Computed values

With hybrid DFT (HSE06), we obtain for hexagonal Ni3Fe(0001) (P6_3/mmc, #194) (8.0 Å film) (remark: doubtful: the result may have an error that comes from the set-up or the analysis) an E_vac − E_F of 4.71 eV.
With PBEsol+SOC, we obtain for iron-site cobalt (CoFe) (site 1 of 2) in hexagonal YbFe2 (P6_3/mmc, #194) (4.17% Co) (remark: 4f moments left out) a density of states within about 0.4 eV of the Fermi energy of 1.219 states/eV per atom, a M_tot per cell of 40.67 μB, a max. atomic spin moment m_s of 1.839 μB and a magnitude of the largest atomic orbital magnetic moment of 0.070 μB.
With DFT (PBEsol), we obtain for rhombohedral K2FeRuS6 (R3m, #160) a mean atomic volume of 21.5 Å3/atom.
Calculations on Hf substituting for Ti (site 5 of 5) in Ti5Pt5Ge3Si2 (R3m) (6.67% Hf) with DFT (r2SCAN) yield a calculated largest spacing between adjacent energy levels near the Fermi level of 1.113 eV and a calculated energy gap between occupied and unoccupied states of 1.113 eV.